DFT results

crystal	space group	case	method	remark	local magnetic moment of the Co defect atom along the cell's [μB]
RuAl (ruthenium aluminide)	Pm-3m, no. 221	Co substituting for Al (CoAl)	RPBE	it's magnetic in only some functionals	1.63
Al3Nb	I4/mmm	Co on Al's site, the 2b Al site, D022 structure	RPBE	-	1.65
AlCu	C2/m, no. 12	Co substituting for Al (CoAl), Al site, Wyckoff position 4i, nearest neighbor Cu at 2.43 Å, β = 125°	RPBE	-	1.34
NbSi2 (niobium disilicide)	P6222, no. 180	Co substituting for Si (CoSi)	GGA-PBEsol	-	0.78
Al3Ru2	I4/mmm, no. 139	Co substituting for Al (CoAl), Al 2a site	GGA-PBEsol	it's magnetic in only some functionals	1.44
AlIr	Pm-3m, no. 221	Co substituting for Ir (CoIr)	RPBE	-	1.12
Al3Ti (titanium trialuminide)	I4/mmm, no. 139	Co substituting for Al (CoAl), 4d Wyckoff site of Al, TiAl3 structure type, Pearson symbol tI8	RPBE	it's magnetic in only some functionals	1.07
PtSi	Pnma	Co on Si's site	r²SCAN	the crystal distorts easily, so it may depend on the cell	1.78
Al3Zr	I4/mmm	Co on Al's site, the 4d Al site, D023 structure	GGA-PBEsol	it's magnetic in only some functionals	0.00
AlMo3	Pm-3n, no. 223	Co substituting for Mo (CoMo)	RPBE	it's magnetic in only some functionals	0.00